First-principles data

1. orthorhombic CsNaSbClF6 in Cmc2_1: G0W0@r²SCAN calculated difference between the direct and fundamental G0W0 band gaps without excitonic effects 0.00 eV
2. Li2Ca2IF5 in P4/nmm: G0W0@r²SCAN calculated difference between the direct and fundamental G0W0 band gaps without excitonic effects 0.21 eV
3. behierite (tantalum borate): G0W0@r²SCAN calculated difference between the direct and fundamental G0W0 band gaps without excitonic effects 0.04 eV
4. orthorhombic perovskite yttrium scandate: G0W0@r²SCAN calculated difference between the direct and fundamental G0W0 band gaps without excitonic effects 0.04 eV
5. tetragonal ordered Na0.4Li1.6O in I4/mmm: G0W0@r²SCAN calculated difference between the direct and fundamental G0W0 band gaps without excitonic effects 0.00 eV
6. monoclinic PbGe2O5 in P2_1/c: G0W0@r²SCAN calculated difference between the direct and fundamental G0W0 band gaps without excitonic effects 0.34 eV
7. monoclinic ThHfO4 in C2/c: G0W0@r²SCAN calculated difference between the direct and fundamental G0W0 band gaps without excitonic effects 0.04 eV
8. monoclinic Rb2Zn2O3 in C2/m: G0W0@r²SCAN calculated difference between the direct and fundamental G0W0 band gaps without excitonic effects 0.00 eV